Calculated properties

clean Si0.75Ge0.25(001)-2×1, band of the Si-Si stretch of SiH2 bonded to two Si (mixed with the motion of the slab's own bonds; Si-Si stretch of SiH2 bonded to Si; one mode per cell) at the reacting site after the step Si2H6(g) → Si2H5* + H* (at the two atoms of one dimer (bare Si and bare Si)), cell area 2.4 nm² by r²SCAN+rVV10 (remark: the product may have lower forms) => d_avg of the bonds involved in the stretching mode 2.342 angstrom, interatomic force constant along the bond axis, from the Cartesian Hessian 8.6 eV/Å², proportion of the band due to the named motion 55 %
gaseous CFI3, name: fluorotriiodomethane by r²SCAN-D4//ωB97X-D3(BJ) (remark: not checked against measurements) => AIE (cation rearranges) 8.95 eV, E(neutral) − E(anion) with both at the neutral equilibrium geometry 1.49 eV, electron affinity E(optimized neutral) − E(optimized anion) 2.38 eV, vertical detachment energy (VDE) of the anion 2.55 eV
gas-phase reaction InCl2(NHiPr) → InCl2(NH2) + propene by transition-state theory on CCSD(T)//PBE0-D3(BJ) (remark: not checked against measurements) => log10 of the high-pressure-limit rate constant in s⁻¹ at 200 °C -15.9, log10 of the high-pressure-limit rate constant in s⁻¹ at 300 °C -10.8, log10 of the high-pressure-limit rate constant in s⁻¹ at 400 °C -7.2
low-density a-InGaZnO4 (ρ = 5.53 g/cm³), In atom (bonded to 5 O at 2.04 to 2.21 Å), quenched structure 8, no defects by r²SCAN with semicore states (remark: such values missed their lab check, which had only other elements; a learned potential made the glass; the sign means little, as η is near 1) => ¹¹⁵In NQCC (C_Q) -243 MHz
gas-phase dissociation Mo(NtBu)2Me⁻ → Mo(NtBu)Me + NtBu⁻ by ωB97M-V//ωB97X-D3(BJ) (remark: not checked against measurements; the double hybrid and the other functionals disagree; a ground state's spin is unsure) => fragmentation energy at 0 K 5.63 eV
wurtzite GaN with Gd on 4.17% of the cation sites, stress-free, one quasi-random Ga46Gd2N48 cell by DFT-LDA (remark: not checked against measurements) => longitudinal sound velocity v33^D 7.70 km s⁻¹
neutral Si atom interacting with a neutral Se atom in vacuum, most stable electronic state found, E = 0 for the dissociated atoms by scalar-relativistic PBE0 (remark: not checked against measurements) => pair potential V(r) at r = 1.1 Å 53.53 eV, pair potential V(r) at r = 1.2 Å 34.15 eV, pair potential V(r) at r = 1.3 Å 20.44 eV, pair potential V(r) at r = 1.4 Å 10.88 eV, pair potential V(r) at r = 1.5 Å 4.392 eV, pair potential V(r) at r = 1.6 Å 0.116 eV
Cl atom elimination from SiCl2(OH)2 upon gas-phase electron capture to leave the SiCl(OH)2⁻ anion by B2GP-PLYP-D3(BJ)//ωB97X-D3(BJ) (remark: not checked against measurements) => thermochemical threshold Eth(0 K) 2.89 eV